With DFT-PBEsol, we obtain for LaY$_5$Sb$_6$ [C2/m] a formation energy of -1.20 eV per atom.
Calculations on Cu$_3$VSe$_2$Te$_2$ [R3m] with DFT-HSE06 yield a formation energy of -0.49 eV per atom.